DFT results

| formula | space group | system | theory | result |
|---|---|---|---|---|
| Ba3As2S8 | P-3m1, No. 164 | +1.5% biaxial strain in the (0001) plane | DFT-HSE06 | onset energy of strong light absorption (abs. coeff. 10/μm) 3.992 eV; reflectance (589 nm) 15.83 %; optical constant n at 589 nm 2.322; k (589 nm) 0.000; optical constant n at 193 nm 2.860; k (193 nm) 1.291 |
| Tl4CdHgSi2Te8 | P-42m, No. 111 | - | DFT-HSE06 | onset energy of strong light absorption (abs. coeff. 10/μm) 1.858 eV; reflectance (589 nm) 34.80 %; optical constant n at 589 nm 3.717; optical constant n at 193 nm 1.427; k (193 nm) 2.157 |
| copper bismuth oxide (CuBiO2) | P63/mmc, No. 194 | - | DFT-r2SCAN | onset energy of strong light absorption (abs. coeff. 10/μm) 2.338 eV; reflectance (589 nm) 24.97 %; optical constant n at 589 nm 2.994; k (589 nm) 0.101; optical constant n at 193 nm 1.622; k (193 nm) 1.676 |
| BaMgNH | P63mc | - | DD-r2SCANH | onset energy of strong light absorption (abs. coeff. 10/μm) 3.312 eV; reflectance (589 nm) 17.19 %; optical constant n at 589 nm 2.417; k (589 nm) 0.000; optical constant n at 193 nm 1.901; k (193 nm) 1.309 |